Simulation summary

When SmGaSb2 (C222_1, orthorhombic) (compare: mixture) is calculated with RPBE (remark: 4f levels left out), the RPBE band gap is 0.00 eV.
When ZnB2O4 (I-4, tetragonal) (compare: mixture) is calculated with RPBE, the RPBE band gap is 4.65 eV.
When CsTaTe3 (P6_3/mmc, hexagonal) (compare: unasked) is calculated with RPBE, the RPBE band gap is 0.00 eV.
When HfZr5Ir3 (Fmmm) (compare: mixture) is calculated with RPBE, the RPBE band gap is 0.00 eV.